- TiSiO4 (space group C2/m), neutral O vacancy (next to 3 Si), 36-atom cell: r2SCAN meta-GGA mean outward shift of the defect site's first shell of neighbours 0.226 Å, largest shift of a host atom 1.123 Å
- Si<sub>2</sub>CGe (space group P3m1), neutral Ge vacancy (VGe), 36-atom supercell: GGA-PBEsol mean outward shift of the defect site's first shell of neighbours -0.400 Å, largest shift of a host atom 0.532 Å